Calculated properties

Task: estimate the r²SCAN with HSE06 band edges result for a Cr-for-vanadium substitution in tetragonal scheelite BiO₄V (in the growth that favours it most) (remark: further charges may be stable).
Answer: formation energy E_f of the defect with charge +1 for a Fermi level at the top of the valence band -1.50 eV, formation energy E_f of the defect with charge 0 for a Fermi level at the top of the valence band 0.46 eV and formation energy E_f of the defect with charge -1 for a Fermi level at the top of the valence band 2.41 eV

Q: What does r²SCAN with HSE06 band edges give for a Na-for-Ba substitution in cubic BaF₂ (in the growth that favours it most) (remark: further charges may be stable)?
A: The formation energy E_f of the defect with charge 0 for a Fermi level at the top of the valence band is 0.99 eV.

Q: What does r²SCAN with HSE06 band edges give for N on O's site in θ-Al2O3 (C2/m) (site 4i at 0.5 0 0.76, in the growth that favours it most)?
A: The formation energy E_f of the defect with charge +1 for a Fermi level at the top of the valence band is 1.03 eV.

Q: What does r²SCAN with HSE06 band edges give for O on the S site in La₅NO₂S₄ (C2/m, monoclinic) (site 4i at 0.34 0 0.76, in the growth that favours it most) (remark: further charges may be stable)?
A: The formation energy E_f of the defect with charge 0 for a Fermi level at the top of the valence band is 0.66 eV.

Task: estimate the r²SCAN with HSE06 band edges result for a Cl-for-O substitution in potassium cadmium oxide (K₂CdO₂) (Pbcn, orthorhombic) (in the growth that favours it most).
Answer: formation energy E_f of the defect with charge +1 for a Fermi level at the top of the valence band -0.67 eV and formation energy E_f of the defect with charge 0 for a Fermi level at the top of the valence band 2.00 eV

Q: What does r²SCAN with HSE06 band edges give for Hf on the Ba site in barium hafnium oxide (Ba₂Hf₃O₈) (C2/m, monoclinic) (in the growth that favours it most)?
A: The formation energy E_f of the defect with charge +1 for a Fermi level at the top of the valence band is -1.75 eV and the formation energy E_f of the defect with charge 0 for a Fermi level at the top of the valence band is 3.04 eV.

Task: estimate the r²SCAN with HSE06 band edges result for K on Cs's site in CsMgH3 (R-3m) (site 3a at 0 0 0, in equilibrium with the phases into which the crystal would decompose) (remark: further charges may be stable).
Answer: formation energy E_f of the defect with charge +2 for a Fermi level at the top of the valence band -1.30 eV

Q: What does r²SCAN with HSE06 band edges give for a Mn-for-Cd substitution in B₂Cd₂O₅ (P-1, triclinic) (site 2i at 0.25 0.78 0.63, in the growth that favours it most)?
A: The formation energy E_f of the defect with charge 0 for a Fermi level at the top of the valence band is 0.05 eV.